Formula & Symmetry & Case & Theory & Remark & Interaction energy of the pair (negative for attraction) [eV] \\
\hline
Ti7VMo4Co4 & Immm & close pair & PET-OMAD-S (machine-learned potential) & - & 0.002 \\
triclinic Mo$_2$Si$_4$V$_9$Zr & P1 & dopants far apart & HSE12 & doubtful: it includes the strain energy of another functional's geometry & -0.564 \\
Cu4Zn2Si2TeSe7 & P1 & far pair & vdW-DF-C09 & doubtful: it includes the strain energy of another functional's geometry & -0.037 \\
Be13AsTe12 & P-1 & middle pair & GFN1-xTB (tight binding) & doubtful: it relaxed to a cell whose proportions differ from the given one's by over 8% & -0.056 \\
rhombohedral C$_{12}$Nb$_7$P$_2$Ta$_7$V$_7$ & R3 & dopants far apart & HSE12s+SOC & doubtful: it includes the strain energy of another functional's geometry & -0.618 \\
tetragonal Cd$_7$NaO$_8$ & P4/mmm & dopants far apart & hybrid DFT (HSE06) & doubtful: it includes the strain energy of another functional's geometry & 0.210 \\
monoclinic Ba$_{10}$Br$_2$O$_{13}$Sr$_5$ & C2/m & near pair & r²SCAN+SOC & doubtful: it includes the strain energy of another functional's geometry & -0.498 \\
orthorhombic Cr$_{15}$Sb & Immm & near pair & PET-OMat-S (machine-learned potential) & - & 0.817 \\
orthorhombic C$_8$Hf$_2$Nb$_5$Sc & Cmmm & dopants far apart & r²SCAN+SOC & doubtful: it includes the strain energy of another functional's geometry & 0.059 \\
Ca2Sc2AlZn7 & P21 & middle pair & HISS & doubtful: it includes the strain energy of another functional's geometry & -0.026 \\
hexagonal GeSe$_{11}$Ta$_6$ & P-62m & near pair & SG4 & doubtful: it includes the strain energy of another functional's geometry & -0.460 \\
In8P2SnAs5 & P2 & far pair & DFT (LDA) & doubtful: it includes the strain energy of another functional's geometry & 0.100 \\
Mn8Al7As & Cmmm & middle pair & DFT (r2SCAN) & doubtful & -0.026 \\
Y3MnAlPS6 & P1 & middle pair & HSE12 & not the ground state; doubtful: it includes the strain energy of another functional's geometry & 0.751 \\
monoclinic LuO$_{12}$Sr$_5$ & Cm & near pair & DFT (r2SCAN) & doubtful: it includes the strain energy of another functional's geometry & -0.171 \\
monoclinic Ag$_4$Cu$_4$O$_5$P & C2 & dopants far apart & SevenNet-l3i5 (machine-learned potential) & - & -0.390 \\
triclinic Al$_4$BaS$_6$Se & P1 & intermediate defect pair & hybrid DFT (HSE06) & doubtful: the reference from which the result counts may be unsound & -0.042 \\
triclinic AlB$_6$Nb$_7$ & P-1 & dopants far apart & DFT (r2SCAN) & doubtful: the cell, or its vacuum, may be too small for this result & -0.289 \\
triclinic Al$_7$Ru$_4$Sb & P-1 & near pair & DFT (r2SCAN) & doubtful: the cells may differ in a second way, such as a distortion that only some of them made, so their differences needn't come from the stated change & -0.282 \\
monoclinic Ag$_4$Cu$_4$S$_7$SeTi$_2$ & C2 & near pair & DFT (r2SCAN) & - & -0.002 \\
triclinic Cl$_6$SbSe$_{11}$ & P1 & near pair & HSE06+D3(BJ) & doubtful: it includes the strain energy of another functional's geometry & -0.997 \\
rhombohedral Mg$_7$P$_2$Sc$_7$Se$_{12}$ & R3 & near pair & MACE-MPA-0 (machine-learned potential) & - & 0.125 \\
Bi2Fe4SO8 & Pm & middle pair & SevenNet-0 (machine-learned potential) & not the ground state & -0.668 \\
Rh8PbGe5Si2 & P1 & middle pair & HISS & doubtful: it includes the strain energy of another functional's geometry & 0.114 \\